DFT results

compound, system, method, remark, result
aqueous [Ru(NH2OH)3(H2O)3]³⁺, "octahedral, doublet, ligand bound by 2 O on N and 1 amine N, protonated at O on N and amine N ×2; ligand, in any protonation state: hydroxylamine", ωB97M-V/SMD//B3LYP-D4 with no outer waters, -, intrinsic atomic orbital charge on Ru 1.29 e; mean intrinsic atomic orbital charge per NH2OH ligand 0.37 e; mean intrinsic atomic orbital charge per water ligand 0.20 e; intrinsic atomic orbital charge on the most positive H 0.449 e; spin population on Ru 0.87
aqueous [RuF₅(H₂O)]²⁻ ion, "octahedral, doublet", ωB97M-V/SMD//B3LYP-D4 with no outer waters, -, intrinsic atomic orbital charge on Ru 1.52 e; mean intrinsic atomic orbital charge per F ligand -0.73 e; intrinsic atomic orbital charge on the water ligand 0.15 e; intrinsic atomic orbital charge on the most positive H 0.431 e; spin population on Ru 0.90
[Ru(H₂PO₄)(H₂O)₅]²⁺ dissolved in water, "octahedral, doublet, ligand bound by 1 phosphoryl O, protonated at phosphoryl O ×2; ligand, in any protonation state: phosphate", ωB97M-V/SMD//B3LYP-D4 with no outer waters, -, intrinsic atomic orbital charge on Ru 1.43 e; intrinsic atomic orbital charge on the H2PO4 ligand -0.52 e; mean intrinsic atomic orbital charge per water ligand 0.22 e; intrinsic atomic orbital charge on the most positive H 0.455 e; spin population on Ru 0.92
[RuF(OH)(H₂O)₄]²⁺ dissolved in water, "octahedral, triplet", ωB97M-V/SMD//B3LYP-D4 with no outer waters, -, intrinsic atomic orbital charge on Ru 1.76 e; intrinsic atomic orbital charge on the F ligand -0.58 e; mean intrinsic atomic orbital charge per water ligand 0.28 e; intrinsic atomic orbital charge on the hydroxide ligand -0.29 e; intrinsic atomic orbital charge on the most positive H 0.463 e; spin population on Ru 1.56
aqueous-phase [Ru(C₅H₅N)(H₂O)₅]3+, "octahedral, doublet, ligand bound by 1 ring N; ligand, in any protonation state: pyridine", ωB97M-V/SMD//B3LYP-D4 with no outer waters, -, intrinsic atomic orbital charge on Ru 1.41 e; intrinsic atomic orbital charge on the pyridine ligand 0.34 e; mean intrinsic atomic orbital charge per water ligand 0.25 e; intrinsic atomic orbital charge on the most positive H 0.459 e; spin population on Ru 0.93
[Ru(C₆H₄NO₂)(H₂O)₄]²⁺ dissolved in water, "octahedral, doublet, ligand bound by 1 carboxyl O and 1 ring N; ligand, in any protonation state: picolinate", ωB97M-V/SMD//B3LYP-D4 with no outer waters, -, intrinsic atomic orbital charge on Ru 1.36 e; intrinsic atomic orbital charge on the picolinate ligand -0.28 e; mean intrinsic atomic orbital charge per water ligand 0.23 e; intrinsic atomic orbital charge on the most positive H 0.456 e; spin population on Ru 0.92
aqueous-phase [Ru(C₃H₄N₂)₂(H₂O)₄]3+, "octahedral, doublet, ligand bound by 2 ring N, protonated at ring N ×2; ligand, in any protonation state: imidazole", ωB97M-V/SMD//B3LYP-D4 with no outer waters, -, intrinsic atomic orbital charge on Ru 1.33 e; mean intrinsic atomic orbital charge per imidazole ligand 0.40 e; mean intrinsic atomic orbital charge per water ligand 0.22 e; intrinsic atomic orbital charge on the most positive H 0.450 e; spin population on Ru 0.92
aqueous-phase [Ru(NO₃)₂(H₂O)₄]+, "octahedral, doublet, ligand bound by 2 O; ligand, in any protonation state: nitrate", ωB97M-V/SMD//B3LYP-D4 with no outer waters, -, intrinsic atomic orbital charge on Ru 1.39 e; mean intrinsic atomic orbital charge per NO3 ligand -0.62 e; mean intrinsic atomic orbital charge per water ligand 0.21 e; intrinsic atomic orbital charge on the most positive H 0.456 e; spin population on Ru 0.90
aqueous-phase [RuF(H₂O)₅]3+, "octahedral, triplet", ωB97M-V/SMD//B3LYP-D4 with no outer waters, -, intrinsic atomic orbital charge on Ru 1.85 e; intrinsic atomic orbital charge on the F ligand -0.43 e; mean intrinsic atomic orbital charge per water ligand 0.32 e; intrinsic atomic orbital charge on the most positive H 0.475 e; spin population on Ru 1.65
aqueous [Ru(C2H3N3)(H2O)5]³⁺, "octahedral, doublet, ligand bound by 1 ring N, protonated at ring N; ligand, in any protonation state: 1,2,3-triazole", ωB97M-V/SMD//B3LYP-D4 with no outer waters, -, "intrinsic atomic orbital charge on Ru 1.40 e; intrinsic atomic orbital charge on the 1,2,3-triazole ligand 0.38 e; mean intrinsic atomic orbital charge per water ligand 0.24 e; intrinsic atomic orbital charge on the most positive H 0.460 e; spin population on Ru 0.92"
aqueous species RuO₄(OH)⁻, "distorted trigonal bipyramidal, singlet", ωB97M-V/SMD//B3LYP-D4 with no outer waters, -, intrinsic atomic orbital charge on Ru 2.05 e; mean intrinsic atomic orbital charge per oxo ligand -0.57 e; intrinsic atomic orbital charge on the hydroxide ligand -0.76 e; intrinsic atomic orbital charge on the most positive H 0.352 e
aqueous [Ru(SO4)(H2O)5], "octahedral, singlet, ligand bound by 1 sulfuryl O; ligand, in any protonation state: sulfate", ωB97M-V/SMD//B3LYP-D4 with no outer waters, a structure keeps a stray imaginary mode, intrinsic atomic orbital charge on Ru 0.91 e; intrinsic atomic orbital charge on the SO4 ligand -1.58 e; mean intrinsic atomic orbital charge per water ligand 0.13 e; intrinsic atomic orbital charge on the most positive H 0.434 e
aqueous-phase [Ru(NH₃)₆]3+, "octahedral, doublet", ωB97M-V/SMD//B3LYP-D4 with no outer waters, -, intrinsic atomic orbital charge on Ru 1.24 e; mean intrinsic atomic orbital charge per ammonia ligand 0.29 e; intrinsic atomic orbital charge on the most positive H 0.350 e; spin population on Ru 1.03
aqueous-phase [Ru(C₄H₄O₆)(H₂O)₄]+, "octahedral, doublet, ligand bound by 1 alcohol O and 1 carboxyl O, protonated at alcohol O and carboxyl O; ligand, in any protonation state: L-tartrate", ωB97M-V/SMD//B3LYP-D4 with no outer waters, -, intrinsic atomic orbital charge on Ru 1.33 e; intrinsic atomic orbital charge on the L-tartrate ligand -1.08 e; mean intrinsic atomic orbital charge per water ligand 0.19 e; intrinsic atomic orbital charge on the most positive H 0.448 e; spin population on Ru 0.85
aqueous [Ru(C4H5O6)(H2O)4]²⁺, "octahedral, doublet, ligand bound by 1 alcohol O and 1 carboxyl O, protonated at alcohol O and carboxyl O ×2; ligand, in any protonation state: L-tartrate", ωB97M-V/SMD//B3LYP-D4 with no outer waters, -, intrinsic atomic orbital charge on Ru 1.36 e; intrinsic atomic orbital charge on the L-tartrate ligand -0.17 e; mean intrinsic atomic orbital charge per water ligand 0.20 e; intrinsic atomic orbital charge on the most positive H 0.452 e; spin population on Ru 0.85